First-principles data

Formula & Space group & System & Method & Remark & Result \\
\hline
TeSe5 & C2 & I on Se's site, site 4c at 0.11 0.61 0.34, in the growth that favours it most & r2SCAN+rVV10 with HSE06 band edges & - & formation energy (E_F = E_g/2) 1.87 eV \\
monoclinic CaAl₂SiO₆ & Cc & Ca monovacancy, Δμ at the growth limit of lowest defect ΔH_f & r2SCAN with HSE06 band edges & - & E_form at the VBM (q = -1) 4.39 eV; E_form at the VBM (q = -2) 7.05 eV \\
triclinic In₄Sn₃O₁₂ & P1 & Sn interstitial & DFT-HSE06 & further charges may be stable & (1+/0) level relative to the valence band maximum 2.75 eV; (1+/0) level's depth below the conduction band minimum 0.00 eV \\
α-BaZn₂As₂ & - & neutral Ba monovacancy, Ba-rich growth conditions & DFT-r2SCAN & - & energy of formation with atoms fixed at their unrelaxed positions 4.05 eV; change in total magnetic moment 0.0 μB \\
monoclinic Sr₂PdSb₂ & C2/m & (001) face, top layer Sb, then Sr & r2SCAN+rVV10 & - & surface energy σ 0.7 J/m² \\
monoclinic hafnium oxide & - & Hf-site Mg paired with Hf-site Sc & DFT-HSE06 & the host may rearrange around Mg_Hf–Sc_Hf(+1); another spin is within 0.1 eV & net magnetic moment of the defect with charge +1 2 μB \\
Ru₀.₇₃₃Rh₀.₂₆₇Al & Pm-3m & configurationally random alloy & DFT-r2SCAN & - & enthalpy of formation -0.9 eV per atom \\
orthorhombic Bi₃GaS₆ & Cmc2₁ & (010) face, top layer 2 S, then S and 3 Bi, from the bulk band edges & r2SCAN+rVV10 & - & electron affinity χ 4.7 eV \\